Simulation summary

Within PET-OMat-S (machine-learned potential), the SrGa₂Al (010) surface in No. 62 (film 10.4 angstroms in thickness) is found to have a surface energy per unit area of 0.75 J/m^2.
the NiCuAl (010) surface in No. 63 (film 11.7 angstroms in thickness) was studied in DFT-LDA (remark: doubtful: it includes the strain energy of another functional's geometry), where its surface energy per unit area equals 2.25 J/m^2.
The (100) surface of Ni7Si3 in C2/m (17.9 Å film) was studied in r2SCAN meta-GGA, where its surface energy per unit area equals 2.09 J/m^2.
Within PET-OMat-S (machine-learned potential), the NiAgZn₄ (100) surface in No. 12 (film 8.6 angstroms in thickness) is found to have a surface energy per unit area of 0.81 J/m^2.
Within HSE06 hybrid DFT, the ScZrGe (001) surface in No. 129 (film 22.5 angstroms in thickness) (remark: doubtful: it includes the strain energy of another functional's geometry) is found to have a surface energy per unit area of 1.00 J/m^2.
the CdZn₃Te₄ (010) surface in No. 8 (film 4.4 angstroms in thickness) was studied in r2SCAN meta-GGA, where its surface energy per unit area equals 0.24 J/m^2.
Within GGA-PBEsol, the RuP₃ (001) surface in No. 2 (film 3.6 angstroms in thickness) is found to have a surface energy per unit area of 1.54 J/m^2.
The (10-10) surface of Sc3PtZn3Si2 in P-62m (11.3 Å film) was studied in GGA-PBEsol, where its surface energy per unit area equals 1.73 J/m^2.
the Cu3Au-type MnPd₃ (111) surface (film 11.1 angstroms in thickness) was studied in GGA-PBEsol, where its surface energy per unit area equals 1.71 J/m^2.
the Zn₂ZrF₈ (001) surface in No. 12 (film 8.5 angstroms in thickness) was studied in vdW-DF3-opt2 (remark: doubtful: it includes the strain energy of another functional's geometry), where its surface energy per unit area equals 0.21 J/m^2.
Within GGA-PBEsol, the TbTi₂Ga₄ (101) surface in No. 139 (film 12.6 angstroms in thickness) is found to have a surface energy per unit area of 1.51 J/m^2.
the La₃Ru₂Cu₄ (010) surface in No. 12 (film 6.3 angstroms in thickness) was studied in r2SCAN meta-GGA, where its surface energy per unit area equals 1.15 J/m^2.
the TaRh₃ (0001) surface in No. 194 (film 8.8 angstroms in thickness) was studied in r2SCAN+SOC, where its surface energy per unit area equals 2.56 J/m^2.
Within r2SCAN meta-GGA, the cobalt phosphosulfide (110) surface in No. 31 (film 13.3 angstroms in thickness) is found to have a surface energy per unit area of 1.09 J/m^2.
the VAu₃ (0001) surface in No. 194 (film 9.2 angstroms in thickness) was studied in CHGNet 0.3.0 (machine-learned potential) (remark: not the ground state), where its surface energy per unit area equals 0.37 J/m^2.
the Sc₄Cu₂ZnAl (11-20) surface in No. 166 (film 9.3 angstroms in thickness) was studied in r2SCAN+rVV10, where its surface energy per unit area equals 1.55 J/m^2.
The (101) surface of AuGaSe2 in P42/m (17.6 Å film) was studied in GGA-PBEsol, where its surface energy per unit area equals 0.27 J/m^2.
Within r2SCAN meta-GGA, the (10-10) surface of LaRhIn in P-62m (6.5 Å film) is found to have a surface energy per unit area of 1.08 J/m^2.
the Rh₆Al₂B (111) surface in No. 225 (film 13.5 angstroms in thickness) was studied in HSE06 hybrid DFT (remark: doubtful: it includes the strain energy of another functional's geometry), where its surface energy per unit area equals 1.99 J/m^2.
The (110) surface of NiBiO4 in I41md (4.7 Å film) was studied in r2SCAN meta-GGA, where its surface energy per unit area equals 0.83 J/m^2.
The (100) surface of Ag4Zn5 in I4/mmm (12.4 Å film) was studied in r2SCAN+SOC (remark: doubtful: it includes the strain energy of another functional's geometry), where its surface energy per unit area equals 1.07 J/m^2.
Within PBEsol+D3(BJ), the (10-11) surface of CaMg3 in P63/mmc (15.7 Å film) (remark: doubtful: it includes the strain energy of another functional's geometry) is found to have a surface energy per unit area of 0.94 J/m^2.
The (110) surface of Ca2LaY in P4mm (7.9 Å film) was studied in GGA-PBEsol, where its surface energy per unit area equals 0.71 J/m^2.
the strontium orthogermanate (010) surface in No. 70 (film 10.4 angstroms in thickness) was studied in HSE06 hybrid DFT, where its surface energy per unit area equals 0.95 J/m^2.
Within r2SCAN+D3(BJ)-ATM, the SrRuSb₂ (100) surface in No. 129 (film 10.9 angstroms in thickness) is found to have a surface energy per unit area of 1.16 J/m^2.
Within DFT-LDA, the Rh₂InP (100) surface in No. 59 (film 3.5 angstroms in thickness) (remark: doubtful: it includes the strain energy of another functional's geometry) is found to have a surface energy per unit area of 1.51 J/m^2.
Within r2SCAN meta-GGA, the La₅Ga₄Al (101) surface in No. 123 (film 7.3 angstroms in thickness) is found to have a surface energy per unit area of 1.02 J/m^2.
the HfPd₄Al₃ (11-20) surface in No. 166 (film 11.0 angstroms in thickness) was studied in GGA-PBEsol, where its surface energy per unit area equals 1.45 J/m^2.
the RbKZn₂P₂ (11-20) surface in No. 164 (film 10.1 angstroms in thickness) was studied in SCAN+rVV10 (remark: doubtful: it includes the strain energy of another functional's geometry), where its surface energy per unit area equals 0.62 J/m^2.
the Ca₆PdBi₂ (10-10) surface in No. 189 (film 14.5 angstroms in thickness) was studied in optB88-vdW (remark: doubtful: it includes the strain energy of another functional's geometry), where its surface energy per unit area equals 0.62 J/m^2.
Within r2SCAN+SOC, the Mg₄AgGa₅ (101) surface in No. 123 (film 8.9 angstroms in thickness) (remark: doubtful: it includes the strain energy of another functional's geometry) is found to have a surface energy per unit area of 0.82 J/m^2.
the indium(III) oxide (11-20) surface in No. 148 (film 8.3 angstroms in thickness) was studied in DFT-LDA (remark: doubtful: it includes the strain energy of another functional's geometry), where its surface energy per unit area equals 1.43 J/m^2.